First-principles data

Y2VPO8 (#119) was studied in r2SCAN meta-GGA, where its volume equals 12.7 Å³ per atom.
Within PET-OMat-S (machine-learned potential), TaRuNiCu (#47) (-1.6% biaxial strain in the (001) plane) is found to have a volume of 13.3 Å³ per atom.
Sn6Se2TeS3 (C2) was studied in PET-MAD-S 1.6 (machine-learned potential) (remark: doubtful: the cells may differ in a second way, such as a distortion that only some of them made, so their differences needn't come from the stated change), where its volume equals 27.6 Å³ per atom.
TaNi5 (#189) was studied in optB86b-vdW, where its volume equals 11.6 Å³ per atom.
K3InBr4 (#139) (+3.6% biaxial strain in the (001) plane) was studied in DFT (PBEsol), where its volume equals 37.0 Å³ per atom.
TiGeO4 (#65) was studied in HSE06 hybrid DFT, where its volume equals 9.8 Å³ per atom.
Within r2SCAN meta-GGA, WTi5N3 (P3m1) is found to have a volume of 12.3 Å³ per atom.
Nb3Mo2Ru (#123) was studied in TPSS, where its volume equals 16.5 Å³ per atom.
Within PET-OMAD-S+D3(BJ) (machine-learned potential), RbKHgSe (I-4m2) is found to have a volume of 29.6 Å³ per atom.
K2AuBi (#63) was studied in r²SCAN+D3(BJ), where its volume equals 34.2 Å³ per atom.
Within MACE-MPA-0 (machine-learned potential), Ca2HfSnO6 (#12) is found to have a volume of 13.0 Å³ per atom.
Nb2NiAl3 (R-3m) was studied in DFT-LDA, where its volume equals 14.4 Å³ per atom.